Computed values

## LaCu4PO (Cmcm)
r2SCAN+rVV10 results
magnetic moment: 0.00 μB per atom

## I5InSn2 (I4/mcm, no. 140)
DFT-r2SCAN results
magnetic moment: 0.00 μB per atom